Simulation summary

free-standing h-BN monolayer with one N vacancy and one F atom on its surface, final site on arrival from the upper side of the relaxed defect, whose faces are inequivalent by HSE06-D3(BJ) on r²SCAN+rVV10 geometries -> theoretical zone-center energy gap in a periodic sheet of 71 atoms 4.98 eV